At the r2SCAN+rVV10 level, a single ruthenium adatom on Cu(111) whose surface layer is a quarter Au (remark: the added element's arrangement is assumed) shows a closest Cu separation at the diffusion saddle point (lowest-barrier hop) of 2.30 Å, a saddle-point height over the outermost atom of the clean surface, lowest-energy hopping path of 1.71 Å, a Bader charge at the saddle point for the most favorable hop of 0.25 e and a magnitude of the adatom's Hirshfeld spin moment at the transition state of the lowest-barrier hop of 2.66 Bohr magnetons. At the r2SCAN+rVV10 level, a single Cu adatom on a pseudomorphic Cu monolayer on Ru(0001) (remark: the added element's arrangement is assumed) shows an adatom–Cu bond length (shortest) at the most stable site of 2.35 Å, a height above the topmost atom of the clean surface at the most stable adsorption site of 1.71 Å, a q_Bader at the most stable adsorption site of -0.04 e, a size of the adatom's Hirshfeld spin moment at its lowest-energy binding site of 0.00 Bohr magnetons and a hcp−fcc hollow-site energy difference of 0.032 eV.